DFT results

* MnLi2Br4 in Cmmm, #65: r²SCAN+rVV10 maximum magnetic moment on an individual atom 4.49 μB, saturation magnetic polarisation J_s 0.00 T, energy of the lowest non-ferromagnetic order relative to the ferromagnetic state -3 meV per magnetic atom
* Mn3MgLi2O6 in C2/m, #12: DFT-r2SCAN maximum magnetic moment on an individual atom 4.08 μB, energy of the lowest non-ferromagnetic order relative to the ferromagnetic state -57 meV per magnetic atom
* TiCl2F in P42/mmc, #131: r²SCAN+U+rVV10 (remark: the magnetic order is undecided) maximum magnetic moment on an individual atom 0.68 μB, saturation magnetic polarisation J_s 0.14 T, energy of the lowest non-ferromagnetic order relative to the ferromagnetic state 0.0 meV per magnetic atom
* FeOF (iron(III) oxyfluoride) in P213, #198: r²SCAN+U maximum magnetic moment on an individual atom 3.89 μB, saturation magnetic polarisation J_s 0.00 T, energy of the lowest non-ferromagnetic order relative to the ferromagnetic state -183 meV per magnetic atom; vs expt.: FeOF (tetragonal, P42/mnm): ordered moment 4.8 μB (for Fe, neutron diffraction)
* IrFe3 in R-3m, #166: DFT-r2SCAN maximum magnetic moment on an individual atom 3.01 μB, saturation magnetic polarisation J_s 2.16 T, absolute value of the spin polarization at E_F 20 %, energy of the lowest non-ferromagnetic order relative to the ferromagnetic state 140.2 meV per magnetic atom
* ZnTi2 in P63/mmc, #194: DFT-PBEsol (remark: the magnetic order is undecided) maximum magnetic moment on an individual atom 0.29 μB, saturation magnetic polarisation J_s 0.00 T, absolute value of the spin polarization at E_F 0.0 %, energy of the lowest non-ferromagnetic order relative to the ferromagnetic state -1 meV per magnetic atom
* Co3Li6I14 in P-1, #2: r²SCAN+rVV10 maximum magnetic moment on an individual atom 2.52 μB, saturation magnetic polarisation J_s 0.00 T, energy of the lowest non-ferromagnetic order relative to the ferromagnetic state -6.7 meV per magnetic atom
* MnWI5 in C2/m: r²SCAN+U+rVV10 maximum magnetic moment on an individual atom 4.53 μB, saturation magnetic polarisation J_s 0.00 T, energy of the lowest non-ferromagnetic order relative to the ferromagnetic state -94 meV per magnetic atom